Within r²SCAN+rVV10, Co2Sc2Ta (space group Cmmm) is found to have a volume of 16.9 Å³/atom.

Within DFT (r2SCAN), CaLaNi2Pb2 (space group P-3m1) is found to have a formation energy per atom of -0.37 eV atom⁻¹.

AlGaInP3 (space group I4mm) (constrained to the InGaAlAs3 lattice) was studied in r²SCAN-L, where its calculated band gap E_g equals 0.00 eV.

Fe3Cd2B2 (space group Cmmm) was studied in MACE-MPA-0 (machine-learned potential) (remark: without LO-TO splitting), where its maximum zone-center phonon frequency (no LO-TO splitting) equals 871 cm⁻¹.